Computed values

According to Stillinger-Weber (force field), Cd3Se2Te (space group Imm2) (remark: without LO-TO splitting) has a top zone-centre optical mode of 250 cm-1.